Calculated properties

the gas-phase ion-pair formation e⁻ + TiI3 → TiI2⁺ + I⁻ + e⁻ was studied in ωB97M-V//ωB97X-D3(BJ) (remark: not checked against measurements), where its thermochemical threshold energy at 0 K equals 7.74 eV.
The reaction [C4H9O3P]H* + Mo(NtBu)2(NMe2)2 → [C4H9O3P]Mo(NtBu)2(NMe2)* + HNMe2 (Mo(NtBu)2(NMe2)2 = bis(tert-butylimido)bis(dimethylamido)molybdenum) at a full inhibitor layer of butylphosphonic acid (bound by BuPO3H2 + OH* → PC4H10O3* + H2O; 5.4 per nm²) on amorphous Al2O3 with 7.2 OH/nm² (supercell area 1.11 nm², p_gas = 10 Pa) was studied in transition-state theory on ωB97M-V//r²SCAN+rVV10 (remark: not checked against measurements; one patch of a glass that a learned potential made; the reference layer relaxed to a lower form; the slab has a lower form; with estimated vibrations), where its log10 of the reaction probability per collision (250 °C) equals -10.0.
Within r²SCAN-D4//ωB97X-D3(BJ), the EI fragmentation TiF4(CO) + e⁻ → [CO]⁺ + TiF4 + 2e⁻ (gas phase) (remark: not checked against measurements) is found to have a thermochemical threshold energy at 0 K of 13.97 eV.
a 5-atom Nb cluster on monolayer MoS2 (lowest form found, unreacted with the surface) was studied in GGA-PBEsol (remark: the same calculation in r2SCAN+rVV10 missed its lab check; rests on an intact structure that is metastable against reacting with the surface; the program warned about an electronic state), where its binding energy per atom against free atoms (positive if bound) equals 5.43 eV.
Within r²SCAN+rVV10, the reaction [C2H3O2]* + Ru(tmm)(CO)3 → [C2H3O2]Ru(tmm)(CO)2* + CO (Ru(tmm)(CO)3 = tricarbonyl(trimethylenemethane)ruthenium) at a full inhibitor layer of acetic acid (bound by AcOH + OH* → C2H3O2* + H2O; 6.7 per nm²) on amorphous HfO2 with 6.7 OH/nm² (simulation cell cross-section 1.19 nm²) (remark: not checked against measurements; one patch of a glass that a learned potential made) is found to have a reaction energy (from the separated reactants to the adsorbed products) of 0.59 eV and a reaction energy (from the separated reactants to the separated products) of 0.83 eV.
Within HSE06-D3//r²SCAN+rVV10, SiH2(NHtBu)2 adsorbed on 4H-SiC(0001), with one OH on each top Si atom (non-dissociative adsorption, θ = 0.56 nm⁻²) (remark: not checked against measurements; an idealized termination) is found to have an adsorption energy (negative if bound) of -0.71 eV.
Within r²SCAN, a Zn atom (bonded to 5 O; to 4 O without the defect; 3.55 Å from the defect) at an O vacancy (charge +2; the missing O was bonded to 1 Ga and 3 Zn; nearest metals Zn at 2.2 Å, Zn at 2.4 Å, Ga at 2.4 Å, Zn at 2.6 Å and Ga at 3.1 Å) in amorphous In-Ga-Zn oxide (In:Ga:Zn = 1:1:4) (remark: such values missed their lab check; a learned potential made the glass) is found to have a quadrupole coupling C_Q of ⁶⁷Zn of -37.8 MHz and a field-gradient asymmetry η of 0.74.
Within r²SCAN+rVV10, polar orthorhombic (Pca21) ZrO2 with Ce on 6.25% of the cation sites ((111) film at +2% biaxial strain, one quasi-random Zr30Ce2O64 cell) is found to have an effective coordination number of Ce of 6.6, a mean bond length of Ce of 2.275 Å, an effective coordination number of Zr of 6.6, a mean bond length of Zr of 2.156 Å, an effective coordination number of O of 3.3 and a mean bond length of O of 2.162 Å.